## Sc2Ni6C (space group P4/mmm)
r²SCAN results
occupation n_3d per Sc atom: 2.0
centroid of the occupied Sc 3d PDOS (EF = 0): -2.98 eV
occupation n_3d per Ni atom: 8.8
centroid of the occupied Ni 3d PDOS (EF = 0): -2.37 eV
occupation n_2p per C atom: 3.6
centroid of the occupied C 2p PDOS (EF = 0): -5.83 eV

## Ba5Y2Al2ZrO13 (space group P63/mmc)
r²SCAN results
occupation n_5p per Ba atom: 5.9
mean energy of the filled barium 5p states measured from the valence band edge: -11.16 eV
occupation n_4d per Y atom: 1.3
mean energy of the filled yttrium 4d states measured from the valence band edge: -2.21 eV
occupation n_3p per Al atom: 0.8
mean energy of the filled aluminum 3p states measured from the valence band edge: -2.67 eV

## alpha-TiNI (space group Pmmn)
r2SCAN+rVV10 results
occupation n_3d per Ti atom: 2.2
mean energy of the filled titanium 3d states measured from the valence band edge: -3.71 eV
occupation n_2p per N atom: 4.1
mean energy of the filled nitrogen 2p states measured from the valence band edge: -3.85 eV
occupation n_5p per I atom: 5.2
mean energy of the filled iodine 5p states measured from the valence band edge: -2.47 eV

## Ti2Ir3Al (space group Cmmm)
r²SCAN results
occupation n_3d per Ti atom: 2.8
centroid of the occupied Ti 3d PDOS (EF = 0): -3.34 eV
occupation n_5d per Ir atom: 8.0
centroid of the occupied Ir 5d PDOS (EF = 0): -3.89 eV
occupation n_3p per Al atom: 2.3
centroid of the occupied Al 3p PDOS (EF = 0): -4.93 eV

## Zr6In2N (space group Fm-3m)
r²SCAN results
occupation n_2p per N atom: 4.1
centroid of the occupied N 2p PDOS (EF = 0): -4.88 eV

## Hf4Cr2In5 (space group P2/m)
r²SCAN results
occupation n_5p per In atom: 2.2
centroid of the occupied In 5p PDOS (EF = 0): -3.00 eV

## Y4MgCu5 (space group P4/mmm)
r²SCAN results
occupation n_4d per Y atom: 2.3
centroid of the occupied Y 4d PDOS (EF = 0): -2.02 eV
occupation n_3d per Cu atom: 9.7
centroid of the occupied Cu 3d PDOS (EF = 0): -3.15 eV

## half-Heusler LiCdAs (space group F-43m)
r²SCAN results
occupation n_4d per Cd atom: 10
mean energy of the filled cadmium 4d states measured from the valence band edge: -8.85 eV
occupation n_4s per As atom: 1.8
mean energy of the filled arsenic 4s states measured from the valence band edge: -10.77 eV
occupation n_4p per As atom: 4.8
mean energy of the filled arsenic 4p states measured from the valence band edge: -2.43 eV

## Zr2PdAl3 (space group R-3m)
r²SCAN results
occupation n_4d per Zr atom: 3.1
centroid of the occupied Zr 4d PDOS (EF = 0): -1.70 eV
occupation n_4d per Pd atom: 9.3
centroid of the occupied Pd 4d PDOS (EF = 0): -3.88 eV
occupation n_3p per Al atom: 2.3
centroid of the occupied Al 3p PDOS (EF = 0): -3.22 eV

## Ca2Ir3InGa4 (space group P-4m2)
r²SCAN results
occupation n_4s per Ga atom: 1.2
centroid of the occupied Ga 4s PDOS (EF = 0): -6.92 eV
occupation n_4p per Ga atom: 2.3
centroid of the occupied Ga 4p PDOS (EF = 0): -3.44 eV

## Mg6CdZnO8 (space group P4/mmm)
r²SCAN results
occupation n_4d per Cd atom: 9.9
mean energy of the filled cadmium 4d states measured from the valence band edge: -7.53 eV
occupation n_3d per Zn atom: 9.9
mean energy of the filled zinc 3d states measured from the valence band edge: -5.48 eV
occupation n_2p per O atom: 5.5
mean energy of the filled oxygen 2p states measured from the valence band edge: -3.67 eV

## Ag2Ga6Al (space group P-6m2)
r²SCAN results
occupation n_3p per Al atom: 1.9
centroid of the occupied Al 3p PDOS (EF = 0): -4.60 eV

## Ac6TcO12 (space group R-3)
r²SCAN results
occupation n_2p per O atom: 4.7
mean energy of the filled oxygen 2p states measured from the valence band edge: -2.69 eV

## tetragonal Ca3Mn2O7
r2SCAN+U results
occupation n_3d per Mn atom: 4.8
mean energy of the filled manganese 3d states measured from the valence band edge: -4.24 eV
occupation n_2p per O atom: 5.2
mean energy of the filled oxygen 2p states measured from the valence band edge: -2.45 eV

## Ce2ReC2 (space group Pnma)
r²SCAN results
occupation n_5d per Ce atom: 2.2
centroid of the occupied Ce 5d PDOS (EF = 0): -2.60 eV
occupation n_4f per Ce atom: 1.0
centroid of the occupied Ce 4f PDOS (EF = 0): -0.68 eV
occupation n_5d per Re atom: 5.6
centroid of the occupied Re 5d PDOS (EF = 0): -3.20 eV

## Mn4GaSiC2 (space group P-6m2)
r²SCAN results
occupation n_3d per Mn atom: 5.7
centroid of the occupied Mn 3d PDOS (EF = 0): -3.01 eV
occupation n_4s per Ga atom: 1.1
centroid of the occupied Ga 4s PDOS (EF = 0): -7.00 eV
occupation n_4p per Ga atom: 2.4
centroid of the occupied Ga 4p PDOS (EF = 0): -4.11 eV